First-principles data

When an isolated neutral Zr–Pt atom pair (lowest electronic state found, the interaction energy over the bare nuclei's repulsion) is calculated with scalar-relativistic r2SCAN (remark: not checked against measurements; r2SCAN's free Zr atom has a configuration that isn't the lowest in CCSD(T); lacks spin-orbit coupling, which matters here), the screening function at r = 1.1 Å is 0.00355, the screening function at r = 1.2 Å is 0.00236, the screening function at r = 1.3 Å is 0.00155, the screening function at r = 1.4 Å is 0.000975, the screening function at r = 1.5 Å is 0.000569 and the screening function at r = 1.6 Å is 0.000286. We ran ωB97M-V/C-PCM//B3LYP-D4 with no outer waters and a literature proton hydration energy on the aqueous equilibrium [Ni(OH)3(H2O)3]⁻ ⇌ [Ni(OH)4]²⁻ + 2 H2O + H⁺ (remark: the same calculation in ωB97M-V/SMD missed its lab check) and found that its negative base-10 logarithm of the acid dissociation constant at 25 °C is 19.4. When an O atom (bonded to 3 In and 1 Ga; to 3 In without the defect; 3.60 Å from the defect) at an O vacancy (charge 0; the missing O was bonded to 1 In and 2 Ga; nearest metals Ga at 1.6 Å, In at 2.2 Å, Ga at 3.1 Å, Ga at 3.7 Å and In at 3.8 Å) in a-InGaO (In:Ga = 1:1) is calculated with r2SCAN (remark: such values missed their lab check; a learned potential made the glass), the oxygen-17 quadrupolar coupling C_Q is -4.12 MHz and the asymmetry parameter η of the electric field gradient tensor is 0.45. When the (10-10) Holt-type IDB in indium mononitride (InN) in P6₃mc (after sliding sideways from the ideal structure) is calculated with PBEsol on r2SCAN geometries (remark: not checked against measurements), the fault energy per unit area is 1952 mJ/m².